Simulation summary

[DFT (PBEsol)] rhombohedral Al₃AsGaP₃ (R3m, No. 160): formation energy = -0.5 eV per atom
[hybrid DFT (HSE06)] Nb2InB2 (Cmmm): bulk modulus = 163 GPa
[DFT (r2SCAN)] tetragonal AcAgPb₂Se₄ (I4/mmm, No. 139), constrained to the NaAcPb₂Se₄ lattice: mean distance to the nearest neighbour = 3.087 Å, mean distance from the Ag site to its 6 nearest neighbours = 3.088 Å
[BLYP] LiSe (Immm): formation energy = -1.0 eV per atom